Simulation summary

We ran PBE0-D3(BJ)//ωB97X-D3(BJ) on the reactant complex of the gas-phase insertion CoCl2 + SiCl2 → Co(SiCl3)Cl (quartet) (remark: not checked against measurements) and found that its enthalpy relative to the separated reactants at 298 K is -127.9 kJ mol⁻¹.
We ran ωB97M-V//ωB97X-D3(BJ) on the product complex of the gas-phase protolysis Co(Me-amd)2 + HCl → Co(Me-amd)Cl + HMe-amd (quartet; HMe-amd: N,N'-dimethylacetamidine, Me-amd: N,N'-dimethylacetamidinate) (remark: not checked against measurements) and found that its enthalpy relative to the separated reactants at 298 K is -159.7 kJ mol⁻¹.